First-principles data

| Formula | Space group | System | Functional | Conduction band minimum below the vacuum level [eV] |
|---|---|---|---|---|
| HgSbSeS2 | - | sheet | DFT (PBEsol) | 4.80 |
| (110) tetragonal Cd1 Mg2 O4 Zn1 surface | P4mm, #99 | slab thickness = 11.0 Å | DFT (PBEsol) | 3.63 |
| (010) monoclinic Ga1 In1 S3 surface | Cc, #9 | slab thickness = 6.7 Å | HSE06@PBE | 4.46 |
| triclinic Br2 Nb1 S2 | P-1, #2 | free-standing 2D crystal, 1 monolayer | DFT (LDA) | 4.12 |
| O2 Zr1 | - | slab cut parallel to the (100) plane, ca. 10 Å thick | TPSS | 3.47 |
| Ga4AsSb3 | Cm | (010) surface, 4.3 Å film | DFT (PBEsol) | 3.89 |
| (0001) rhombohedral Cu3 In1 O2 surface | R-3m, #166 | slab thickness = 9.8 Å | DFT (PBEsol) | 4.42 |
| P | - | sheet | WC | 4.15 |
| In2PAs | P3m1 | (11-20) surface, 6.4 Å film | WC | 4.16 |
| rhombohedral Cl6 Ni1 Ti1 | R3, #146 | free-standing 2D crystal, 2 layers thick | PBE+D3(BJ) | 5.62 |
| (10-10) rhombohedral Ba1 C1 P2 surface | R-3m, #166 | slab thickness = 9.0 Å | DFT (LDA) | 3.83 |
| Se2 Zr1 | - | free-standing 2D crystal | HSE03 | 5.03 |